First-principles data

With DFT-r2SCAN, we obtain for Pt_Co in tetragonal CoNi intermetallic [#141] (1 in 16) a substitution energy of -0.17 eV.

With DFT (LDA), we obtain for v_Ta^{×} in tetragonal MgTaIr2 intermetallic [#123] (32-atom cell) a density of states within about 0.4 eV of the Fermi level of 0.433 states/eV per atom.

With DFT-PBEsol, we obtain for the (111) surface of Ca2Rh [Fm-3m] (7.9 Å film) a theoretical band gap of 0.00 eV.

Calculations on a (110) film of beryllium tin antimonide BeSnSb2 (about 11 Å thick (on the ordered crystal's own axes), with P for the outermost Sb) with HISS yield an electron affinity of 4.66 eV.

Calculations on Ba_Sr in rhombohedral lithium strontium iridium oxide LiSr3IrO6 [#167] (1 in 12) with DFT-r2SCAN yield a net spin moment of the cell of 8 μB and a largest spin moment on one atom of 0.960 μB.

With DFT-PBEsol, we obtain for the (1 1 0) surface plane of tetragonal MoNi2Al intermetallic [#123] (3.8 Å film) a surface energy of 2.22 J/m2.

Calculations on S_i^{×} in triclinic PVS4 [#2] (36-atom cell) with rVV10 yield a spin polarisation near the Fermi level of 1.50 %.

Calculations on Hf_Nb in tetragonal NbRu2Ni intermetallic [#123] (1 in 8) with r2SCAN+SOC yield a density of states within about 0.4 eV of the Fermi level of 0.801 states/eV per atom.

Calculations on triclinic copper titanium oxide CuTiO3 [#2] with PBEsol+DMFT yield a largest lasting moment of a d shell in the paramagnet of 0.854 μB and a largest instantaneous moment of a d shell of 0.946 μB.

With DFT-PBEsol, we obtain for cubic HfMnIrRh intermetallic [#216] a net magnetic moment of 1.19 μB/atom.

With BLYP, we obtain for orthorhombic Cu2GeSSe2 [#36] (remark: doubtful: the gap is so narrow that the bands may be inverted) a hole mass (harmonic mean over directions) of 1.632 m_e.

With DFT-HSE06, we obtain for orthorhombic strontium oxide SrO2 [#63] a lattice constant a of 5.139 Å, a lattice constant b of 8.282 Å and a lattice constant c of 4.893 Å.

With DFT-r2SCAN, we obtain for tetragonal magnesium carbide MgC2(1 0 0) surface [#136] (7.8 Å film) a surface energy of 1.16 J/m2.

Calculations on v_Pt^{×} (site 2 of 4) in trigonal Pt2Se3Te [#156] (36-atom cell, from the pure elements) with r2SCAN+D3(BJ) yield a formation energy of 2.33 eV.

Calculations on monoclinic Zr4Ti4CuAg3 intermetallic [#8] with PET-OMat-S (machine-learned potential) yield a formation energy of -0.08 eV/atom.

Calculations on Nb2Se [P4/nmm] with DFT (LDA) (remark: doubtful: it includes the strain energy of another functional's geometry) yield a formation energy of -0.56 eV/atom.

Calculations on As substituting for N (site 1 of 3) in Ga3AlN3P [Pm] (1 in 12) with DFT-r2SCAN yield a lattice constant a of 5.540 Å, a lattice constant b of 3.374 Å, a lattice constant c of 5.866 Å, a mean distance from the doped site to its 4 nearest neighbours of 2.320 Å and a change in volume per atom of 4.834 %.

Calculations on v_K^{×} in orthorhombic potassium palladium hydride KPdH [#63] (36-atom cell, from the pure elements) with MACE-MPA-0 (machine-learned potential) yield a formation energy of 1.64 eV.

Calculations on monoclinic FeIr2Ni8 intermetallic [#12] with DFT-PBEsol yield a density of states within about 0.4 eV of the Fermi level of 1.365 states/eV per atom, a spin polarisation near the Fermi level of -18.84 % and a largest spin moment on one atom of 2.886 μB.

Calculations on Pb substituting for Sn in ZnSnBi2 [I-42d] (1 in 8) with r2SCAN+rVV10 yield a substitution energy of 0.25 eV.

With DFT-HSE06, we obtain for orthorhombic VPd5 intermetallic [#65] a theoretical band gap of 0.00 eV.

With PET-OMat-S (machine-learned potential), we obtain for Si_Rh^{×} (11-fold site) in tetragonal niobium rhodium silicide NbRh5Si [#123] (28-atom cell, from the pure elements) a formation energy of -0.47 eV.

Calculations on monoclinic niobium nickel germanide Nb2NiGe2(1 0 0) surface [#12] (12.8 Å film) with DFT-r2SCAN yield a density of states within about 0.2 eV of the Fermi level of 0.468 states/eV per atom.

With r2SCAN+D3(BJ), we obtain for a sheet of rhombohedral hafnium sulfide HfS2 [#166] (1 layer) a mean electron effective mass of 0.45 m_e.